Calculated properties

- O vacancy near the monoclinic-HfO₂(001)/amorphous-SiO₂ interface, 1.5 Å inside the m-HfO₂ layer, measured from interface 1: r2SCAN (remark: one site in one model; a metastable level in HSE06; the defect moves or rebonds away from this site; its rebonding leaves an atom further out short of a bond; the same calculation in HSE06 missed its lab check) defect level (+1/0) measured from the valence band edge of monoclinic HfO₂ 2.97 eV